Computed values

Zr₂PbBaO₆ [Pmm2] | SevenNet-0 (machine-learned potential) | formation energy per atom: -2.86 eV per atom
θ-Al₂O₃ [C2/m] | PBE | formation energy per atom: -2.94 eV per atom [experimental value: Al2O3 (α, R-3c): formation enthalpy -1677 kJ/mol]
Al₂WHf₃C₂ [P3m1] | SCAN (remark: doubtful: it includes the strain energy of another functional's geometry) | formation energy per atom: -0.58 eV per atom
Zn₄Si₃GeN₈ [P1] | PBE | formation energy per atom: -0.52 eV per atom
hexagonal LiO [P63/mmc] | PW91 (remark: doubtful: it includes the strain energy of another functional's geometry) | formation energy per atom: -1.52 eV per atom [experimental value: formation enthalpy -151.7 kcal/mol for Li2O2 (298 K)]
MoWTe₄ [Pmn2₁], nanosheet, layer count 1 | LDA (remark: doubtful: it includes the strain energy of another functional's geometry) | formation energy per atom: -0.05 eV per atom
Y₃Sb₂P [Immm] | LDA | formation energy per atom: -1.38 eV per atom
NaNbO3 [C2/c] | MACE-MPA-0+D3(BJ) (machine-learned potential) | formation energy per atom: -2.54 eV per atom [experimental value: NaNbO3 (Pbcm): formation enthalpy -1315.9 kJ/mol (298 K)]